DFT results

N12 predicts that ordered Mg0.5Cd0.5Y (P4mm) has a volume of 26 Å³/atom.

r2SCAN gives Li2GaBSe4 (I-4) a lowest optical phonon at the zone centre (negative if imaginary) of 80.84 cm⁻¹, a mean electronic relative permittivity of 5.572, a long-wavelength refractive index (mean over directions) of 2.361 and a birefringence (extraordinary less ordinary index) of 0.072.